the RPA on two polymorphs (on r2SCAN's orbitals) gives C49 TiSi2 in Cmcm a RPA total-energy difference with respect to the other phase (positive if this one is higher) of -5 meV per atom.